Computed values

baddeleyite-type HfO2, carbon interstitial defect, total magnetic moment 0 μB for q = +2 and 1 μB for q = +1 | r²SCAN + one-dimensional multiphonon theory with HSE06 coupling (remark: from an extrapolated curve; other routes probably dominate; depends on where the coupling is taken; such values missed their lab check badly, and real capture can be far faster) | direct nonradiative multiphonon electron capture cross section at room temperature, initial charge state +2: 3.7e-15 cm²
InGaZnO4 in a low-density amorphous state at 4.75 g/cm³, Zn atom (bonded to 4 O at 1.97 to 2.02 Å), pristine structure from quench run 5 | r²SCAN with semicore states (remark: such values missed their lab check; a learned potential made the glass) | ⁶⁷Zn NMR quadrupolar coupling parameter C_Q: 30.9 MHz
RuAl(110) + 12.0 F/nm² (adsorbed on the bare surface), simulation cell with a 1.00 nm² cross-section parallel to the surface | r²SCAN+rVV10 (remark: a rebuilt layer, which a real surface needn't reach; r2SCAN+rVV10's magnetism here may be an artefact) | broken back-bond count per simulation cell: 25
w-AlN:(Ti,C) with Ti substituting 2.08% of cations and C substituting 2.08% of anions, zero external stress, random alloy modelled by one Al47TiCN47 SQS, no domain walls | LDA (remark: the same calculation in r2SCAN+rVV10 missed its lab check) | piezoelectric strain coefficient d33: 6.3 pm/V | piezoelectric strain coefficient d31: -2.6 pm/V | piezoelectric strain coefficient d15: -3.0 pm/V | effective d33,f of a film clamped by its substrate, along c: 4.67 pm/V
amorphous In-Ga-Zn-O (In:Ga:Zn = 2:1:1), O atom (bonded to 2 In and 1 Zn; 3.33 Å from the defect) at an O vacancy holding one H (charge +1; as H on metal; the missing O was bonded to 1 In, 1 Ga and 2 Zn; nearest metals In at 1.9 Å, Zn at 2.0 Å, Zn at 2.1 Å, Ga at 2.2 Å and Ga at 3.6 Å) | HSE06 on r²SCAN geometries (remark: such values missed their lab check; a learned potential made the glass) | electric quadrupole coupling constant C_Q of the O-17 nucleus: 4.88 MHz
an adatom of O on free-standing monolayer GeSe (puckered) | HSE06 (remark: the same atoms are lower as another defect; not checked against measurements) | formation energy of the neutral defect relative to gas-phase O2: -1.16 eV
bare Cu(100) slab, O atom (in O2; bonded to O, and to 2 Cu of the surface; one of 2 alike) of reacted O3 (split into O (on Cu) and O2 (on Cu)), surface concentration Γ = 0.99 nm⁻² | r²SCAN+rVV10 (remark: other products may be lower) | O–O bond length: 1.48 angstrom | shortest adsorbate–surface O–Cu distance: 1.91 angstrom | O-Cu bond length to surface (max): 2.00 angstrom | height relative to the topmost heavy atom of the surface before adsorption: 1.4 angstrom
Sn substituting for Ti at the 180° domain wall on (100) in tetragonal BaTiO3, coherently strained on SrTiO3, defect in the 0 charge state at (0.5, 0.5, 0.5) of the non-polar reference cell, areal defect density on the wall 1/65 Å⁻², flat-wall migration | PBEsol on r²SCAN+rVV10 geometries (remark: not checked against measurements) | ΔE‡ for motion of the undefected domain wall, same area of wall: 0.307 eV